First-principles data

Calculations on a surface Ga atom (bonded to 3 N, and to N of the adsorbate; 0.1 Å below the adsorbate-free surface's top heavy atom) beside reacted SiMe3(NMe2) (split into C4H12NSi (on Ga and N) and CH3 (on Ga)) on bare GaN(10-10) (coverage 1.01 per nm²) with PBEsol ΔSCF on r2SCAN+rVV10 geometries (remark: its lab check passed, but had no case like this; its calibration, in a metal, may not carry over; other products may be lower) yield a core-level Ga 2p3/2 binding energy (from the vacuum level of the adsorbate-free surface, calibrated to one measured line) of 1121.65 eV.
With HSE06 ΔSCF on r2SCAN+rVV10 geometries, we obtain for a surface Ga atom (bonded to 4 O; 4.7 Å below the adsorbate-free surface's top heavy atom) beside intact adsorbed TaCl5 on InGaZnO<sub>4</sub> (amorphous, 6.9 surface OH per nm²) (surface coverage 0.86 nm⁻²) (remark: its lab check passed, but had no case like this; one small patch, and a learned potential made the glass; the surface is metastable, as it has a lower form; its calibration, in a metal, may not carry over; at best metastable, as a reacted form is lower; a bond of the surface opens) a core-level Ga 2p3/2 binding energy (from the vacuum level of the adsorbate-free surface, calibrated to one measured line) of 1121.71 eV.
With r2SCAN ΔSCF on r2SCAN+rVV10 geometries, we obtain for a surface Ga atom (bonded to 3 As, and to Cl and Hf of the adsorbate; 0.6 Å below the adsorbate-free surface's top heavy atom) beside intact adsorbed HfCl4 on GaAs(110) (clean surface) (surface coverage 0.74 nm⁻²) (remark: its lab check passed, but had no case like this; its calibration, in a metal, may not carry over) a core-level Ga 2p3/2 binding energy (from the vacuum level of the adsorbate-free surface, calibrated to one measured line) of 1122.10 eV.
With PBEsol ΔSCF on r2SCAN+rVV10 geometries, we obtain for a Ga atom (bonded to 3 C, and to N of the surface) of intact adsorbed GaEt3 on NH<sub>2</sub>- and NH-covered beta-phase Si<sub>3</sub>N<sub>4</sub>(0001) (6.0 and 6.0 per nm², respectively) (surface coverage 0.67 nm⁻²) (remark: its lab check passed, but had no case like this; its calibration, in a metal, may not carry over) a core-level Ga 2p3/2 binding energy (from the vacuum level of the adsorbate-free surface, calibrated to one measured line) of 1119.71 eV.